When cubic IrPS (P2$_1$3) is calculated with r2SCAN meta-GGA, the minimum optical phonon frequency ω$_{min}$ at the Γ point (imaginary modes negative) is 139.2 cm^-1, the direction-averaged optical dielectric constant is 13.01, the static refractive index n(0) averaged over directions is 3.607 and the linear birefringence (e-ray index minus o-ray index) is 0.000.
When monoclinic ZrVSi$_2$O$_7$ (C2) is calculated with DFT (PBEsol), the theoretical energy gap is 0.54 eV.
We ran MACE-MPA-0 (machine-learned potential) on NaLiSrSiO4 (I-4) and found that its G$_{VRH}$ is 42.25 GPa, its modulus of elasticity (Hill average) is 108.2 GPa, its maximum phonon frequency at Γ (simulation cell) is 835.3 cm^-1, its formation energy referenced to the I$\bar{4}$2m phases of Li$_2$SrSiO$_4$ and Na$_2$SrSiO$_4$ is -12.40 meV per atom, its polycrystalline Poisson's ratio ν (Hill average) is 0.280 and its polycrystalline longitudinal sound velocity is 6.297 km/s.
When tetragonal Cs2MgSiTe4 (I-42m) is calculated with r2SCAN meta-GGA, the static ε$_r$ is 7.6.
We ran HSE06 hybrid DFT on orthorhombic BaMgZnGa$_2$ (F222) and found that its electronic DOS in a window of about ±0.4 eV centered on the Fermi energy is 0.423 states/eV per atom.
When orthorhombic BaSrMg$_4$In$_2$Ga$_2$ (Amm2) is calculated with DFT (PBEsol), the B$_0$ is 40 GPa.
When tetragonal YCuMg$_5$ (P4/mmm) is calculated with vdW-DF-C09, the ΔE$_f$ is -0.01 eV atom⁻¹.
We ran DFT (PBEsol) on huanzalaite (magnesium wolframate) (ε$_{biax}$ = +1% in the (001) plane) and found that its minimum optical phonon frequency ω$_{min}$ at the Γ point (imaginary modes negative) is 94.36 cm^-1.